Calculated properties

DFT (r2SCAN) run on Ni4NbZr4P4 (space group #87) finished: formation energy = -1.13 eV per atom
PBEsol+U+V (U and V by linear response) run on VNbBa2O6 (space group #139), element: V finished: largest moment of an atom by PBEsol+U+V = 1.52 μB
hybrid DFT (HSE06) run on AlZnAsTe (space group #160) finished: calculated least direct gap = 1.93 eV, calculated band gap with spin-orbit coupling = 1.66 eV
DFT (PBEsol) run on tetragonal pentavanadium trisilicide, (0 0 1) surface finished: surface energy = 2.63 J/m²
DFT (r2SCAN) run on Hf3B3C (space group #63) finished: shear modulus = 190 GPa, Young's modulus = 447 GPa
DFT (r2SCAN) run on Nb8Ta (space group #139), (3 0 1) surface finished: surface energy = 2.26 J/m²
QSGW run on BiOS (space group #139) finished: least direct gap by QSGW = 2.26 eV
HSE06 with spin-orbit coupling where it matters, averaged at 300 K, over all directions run on chalcopyrite copper aluminum disulfide (space group #122) finished: mean hole mass in HSE06 = 1.27 mₑ; vs experiment: hole mass = 1.1 m_e (single crystal, heavy holes, topmost valence band V1, from exciton translation mass 1.0-1.3, exciton reflectivity analysis)